Calculated properties

compound  symmetry  system  method  remark  result
intermetallic Fe3Rh2  R-3m  -  DFT (r2SCAN)  -  density 9.48 g/cm^3; energy relative to competing phases 60 meV per atom; cohesive energy 5.13 eV atom⁻¹; density of states at the Fermi level 0.51 per eV per atom
Co2Fe4TeSe5  Pm  -  DFT (r2SCAN)  -  largest atom-resolved magnetic moment 3.13 μ_B; magnetisation μ_0M 0.00 T
Sn3Te2Se  Pnma  (310) surface  r²SCAN+rVV10  -  surface energy per unit area 0.36 J/m2
Sb2S5  P21212  -  r²SCAN+rVV10  -  atomic volume 28.1 Å3/atom
Na2Ca(O2)2  Immm  -  r²SCAN+rVV10  -  magnetic moment per atom 0.00 Bohr magnetons per atom
Ta3SiN4  Pm-3m  -  DFT (r2SCAN)  -  density 12.29 g/cm^3; energy relative to competing phases 782 meV per atom; cohesive energy 6.49 eV atom⁻¹; density of states at the Fermi level 0.37 per eV per atom
HgAl2SiSb4  I-42m  temperature: 300  Boltzmann equation in PET-MAD, on a structure that the potential relaxed and DFT didn't  -  direction-averaged lattice thermal conductivity at 300 K from the phonon BTE with a machine-learning interatomic potential 6.13 W m⁻¹ K⁻¹; largest principal value of the lattice thermal conductivity tensor at 300 K (machine learning interatomic potential, phonon BTE) 6.48 W m⁻¹ K⁻¹; lowest principal lattice thermal conductivity (LTC) at 300 K from a phonon BTE calculation with a machine learning potential (MLP) 5.43 W m⁻¹ K⁻¹; lattice thermal conductivity anisotropy ratio κ_max/κ_min at 300 K (BTE, machine-learned potential) 1.19; average isotopically pure lattice thermal conductivity at 300 K (BTE, machine-learning potential) 6.19 W m⁻¹ K⁻¹; avg. phonon linewidth/frequency (300 K, BTE, ML potential) 0.61 %
tantalum beryllium boride TaBeB  I4_1md  -  DFT (r2SCAN)  -  density 11.27 g/cm^3; energy relative to competing phases -85 meV per atom; cohesive energy 6.71 eV atom⁻¹; density of states at the Fermi level 0.04 per eV per atom
intermetallic ZrCdTl6(102) surface  P4/mmm  -  DFT (r2SCAN)  perhaps lowered by a distortion  surface energy per unit area 0.43 J/m2
beta-NaFeO2-type cadmium germanium nitride  -  -  a fit to the RPA's screening (on r²SCAN's bands)  -  inverse screening radius 1.38 Å⁻¹
cesium gallium antimonide CsGaSb2  Pna2_1  wavelength: 670, thickness: 2000, diameter: 20, bias: 3, gap: HSE06, bands: semilocal  a photodiode's simulation (drift-diffusion, with HSE06's gap and AMSET on r²SCAN's bands)  for evenly absorbed light, since the calculation absorbs none  photodiode f_3dB 1.04 GHz; saturation photocurrent density 185.0 A/cm²
intermetallic WFeSn  F-43m  -  r²SCAN with spin-orbit coupling  -  E_inv (r2SCAN, negative for inverted bands) 1.08 eV
MgHfS3  R3c  -  DFT (r2SCAN)  -  theoretical energy gap 2.12 eV
zinc tin oxide ZnSnO2  Pbca  -  DFT (r2SCAN)  -  theoretical Kane energy at the minimum direct band gap 2.69 eV
ZnSi2O5  Cccm  without spin polarization  r²SCAN+U  -  atomic volume 14.5 Å3/atom
KFe2SbO6  R-3  temperature: 300  Boltzmann equation in r²SCAN+U  without scattering by spins  orientation-averaged phonon thermal conductivity at T = 300 K from r²SCAN+U Boltzmann transport calculations 5.56 W m⁻¹ K⁻¹; smallest principal value of the r2SCAN+U lattice thermal conductivity tensor at 300 K 1.39 W m⁻¹ K⁻¹; κ_L,max/κ_L,min (r2SCAN+U, 300 K) 5.5
intermetallic LaPt  Cmcm  -  DFT (r2SCAN)  -  atomic volume 25.3 Å3/atom
PbBi4Ta2O11Te  P2/c  -  DFT (r2SCAN)  -  magnetic moment per atom 0.00 Bohr magnetons per atom
Po3Te2  R-3m  -  rev-vdW-DF2  -  E_form 0.00 eV atom⁻¹
calcium neodymium telluride CaNd3Te4  I4/mmm  -  DFT (r2SCAN)  -  transparency bandwidth above the lowest plasmon energy 0.00 eV; width of the photon-energy interval showing hyperbolic behaviour 0.16 eV; chroma in the L*a*b* color space 20; CIE 1976 lightness (L*) 38; a* value 14; CIELAB yellow-blue coordinate b* -14
Sb2OSe2  C2/m  -  r²SCAN's bands fitted to HSE06's (with spin-orbit coupling)  -  electronic band gap used (HSE06 hybrid functional, spin-orbit effects included) 1.36 eV
LuV(BO3)2  R-3  temperature: 300, grain: 50  hybrid DFT (HSE06)  without scattering by spins  maximum directional lattice thermal conductivity κ_lat at T = 300 K (BTE with HSE06 force constants) 11.19 W m⁻¹ K⁻¹; average lattice thermal conductivity without isotope scattering at 300 K from the Boltzmann transport equation using HSE06 10.75 W m⁻¹ K⁻¹; a-axis lattice thermal conductivity at 300 K (BTE, HSE06) 11.19 W m⁻¹ K⁻¹; BTE-calculated LTC along the b axis at 300 K using HSE06 11.19 W m⁻¹ K⁻¹; lattice thermal conductivity along the c axis at 300 K (BTE, HSE06) 9.51 W m⁻¹ K⁻¹
SmNi2B2C(213) surface  I4/mmm  without spin polarization  DFT (r2SCAN)  -  surface energy per unit area 1.93 J/m2
LaZnAlP2O  P6_3mc  -  Boltzmann equation in the hybrid HSE06  -  relative coherence contribution to the lattice thermal conductivity at 300 K (BTE, HSE06) 1.05 %; κ_L,max/κ_L,min at 300 K (HSE06, BTE) 1.67; smallest eigenvalue of κ_lat (HSE06, phonon BTE, T = 300 K) 6.52 W m⁻¹ K⁻¹; average phonon linewidth-to-frequency ratio at 300 K from the Boltzmann transport equation with HSE06 1.41 %; HSE06 lattice thermal conductivity κ_lat at 300 K, averaged over x, y and z 9.4 W m⁻¹ K⁻¹